## Co3Cu4Al (P3m1, no. 156), Mn substitutional on Cu (site 3 of 4), 6.25% Mn-doped
PBEsol results
density of states N(E) averaged over approximately EF ± 0.4 eV: 0.718 states/eV per atom
near-EF spin polarization: -46.97 %
M_tot per cell: 23.19 Bohr magnetons
maximum atom-resolved spin moment: 3.252 Bohr magnetons

## Li2IrI6 (P-31m, no. 162)
rVV10 results
density of states N(E) averaged over approximately EF ± 0.4 eV: 0.733 states/eV per atom
C11: 35.40 GPa
C12: 15.79 GPa
C13: 10.06 GPa
C33: 29.31 GPa
C44: 1.15 GPa

## Pb3Sn2HgTe6 (Pm, no. 6), As substitutional on Te (next to 5 Pb and 1 Sn), 1/12 substitution
r2SCAN+SOC results
remark: doubtful: the cells may differ in a second way, such as a distortion that only some of them made, so their differences needn't come from the stated change
density of states N(E) averaged over approximately EF ± 0.4 eV: 0.305 states/eV per atom

## Ag2Zn3Al2 (C2/m, no. 12)
HISS results
density of states N(E) averaged over approximately EF ± 0.4 eV: 0.253 states/eV per atom

## CoNi3Al2 (P4mm, no. 99)
PBEsol results
density of states N(E) averaged over approximately EF ± 0.4 eV: 1.064 states/eV per atom
near-EF spin polarization: -22.31 %
maximum atom-resolved spin moment: 0.626 Bohr magnetons

## Sr2Pt3InGe4 (P-4m2, no. 115), neutral Sr vacancy, 30-atom supercell
HSE12 results
density of states N(E) averaged over approximately EF ± 0.4 eV: 0.335 states/eV per atom

## Ca2Pt3NiGe4 (P-4m2, no. 115), neutral Ge vacancy (site 2 of 3), 30-atom supercell
HSE06 results
density of states N(E) averaged over approximately EF ± 0.4 eV: 0.428 states/eV per atom

## La4Te2SeS (P2/m, no. 10), P substitutional on Se, 1/4 substitution
optB88-vdW results
remark: doubtful: the average over energy may be far from the value at the Fermi level itself, and can even change the other way
density of states N(E) averaged over approximately EF ± 0.4 eV: 0.434 states/eV per atom